When Al$_{\mathrm{Si}}$ in rutile-type silica (1 in 8) is calculated with PBE, the substitution energy is 0.83 eV.

We ran PBEsol on V$_{\mathrm{Si}}^{0}$ in Ge$_{4}$Si in #12 (30-atom cell) and found that its mean outward shift of the defect site's first shell of neighbours is -0.357 Å and its largest shift of a host atom is 0.561 Å.

In experiments on SiC (phase not stated), the mean surface energy is 2.8 J/m² (ceramic). When the (11$\bar{2}$0) face of silicon carbide in #166 (10.8 Å film) is calculated with MACE-MPA-0 (machine-learned potential), the surface energy is 1.85 J/m2.

When the (11-20) surface of GaAlN2 in P3m1 (9.4 Å film) is calculated with revPBE (remark: doubtful: it includes the strain energy of another functional's geometry), the surface energy is 1.95 J/m2.

When the (010) surface of Al3AsSb2 in Imm2 (19.0 Å film) is calculated with PBEsol (remark: doubtful: it includes the strain energy of another functional's geometry), the surface energy is 0.61 J/m2.

We ran LDA on O$_{\mathrm{i}}^{0}$ in polar orthorhombic zirconia (24-atom cell, Zr-rich) (remark: doubtful: it includes the strain energy of another functional's geometry) and found that its formation energy is 6.66 eV.

We ran LDA on ZrTiTe$_{4}$ in #12 and found that its theoretical band gap is 0.00 eV.

We ran SevenNet-0 (machine-learned potential) on MnFeCo2 in P4mm and found that its lowest optical phonon at the zone centre (negative if imaginary) is 126.0 cm⁻¹.

When the (11-20) surface of Cd2PI in P3m1 (6.5 Å film) is calculated with PBE0@PBE, the theoretical smallest direct gap is 2.977 eV.

We ran MACE-MPA-0 (machine-learned potential) on the (100) surface of MgCdZnO3 in Imm2 (5.0 Å film) and found that its surface energy is 1.00 J/m2.

When RuFe$_{2}$Ni in #123 is calculated with AM05, the magnetic moment is 1.68 μB/atom.

When the (11$\bar{2}$0) face of TaNbN$_{2}$ in #187 (8.9 Å film) is calculated with LDA, the work function is 3.91 eV.